anisotropic Eliashberg theory in PBEsol run on orthorhombic LaZn₂ [Imma, orthorhombic] finished: anisotropic Eliashberg Tc = 4.0 K
anisotropic Eliashberg theory in PBEsol run on tetragonal PoSnTh [I4/mmm, tetragonal] finished: anisotropic Eliashberg Tc = 0.0 K
anisotropic Eliashberg theory in PBEsol run on A15 HgTi₃ [Pm3̄n, cubic] finished: anisotropic Eliashberg Tc = 0.0 K
anisotropic Eliashberg theory in PBEsol run on LiAuSn [P63/mmc] finished: anisotropic Eliashberg Tc = 1.2 K